| Formula | System | Functional | Remark | Result |
|---|---|---|---|---|
| H_i near the interface of Si0.5Ge0.5 pseudomorphically grown on Si(001) | 4.2-Å depth in Si0.5Ge0.5 relative to interface 1, 2 Si first neighbours at q = +1 versus 1 at q = -1 | r2SCAN | one site in one model; the same calculation in HSE06 missed its lab check | +1/-1 CTL relative to the Si0.5Ge0.5 VBM 0.05 eV |
| H_i near the SiO2/Si0.5Ge0.5(001) interface, Si0.5Ge0.5 strained to Si | interface 1, 8.4 Å into the Si0.5Ge0.5, charge-dependent bonding: 1 Ge + 1 Si (q = +1), 1 Si (q = -1) | HSE06 | one site in one model; one charge is only metastable; this method missed its lab check | 0/-1 CTL relative to the Si0.5Ge0.5 VBM -0.05 eV; thermodynamic transition level (0/-1), energy below the conduction band edge of Si0.5Ge0.5 0.79 eV; 0/-1 CTL referenced to the VBM of amorphous SiO2 3.91 eV; E_CBM(a-SiO2) − ε(0/-1) 3.56 eV |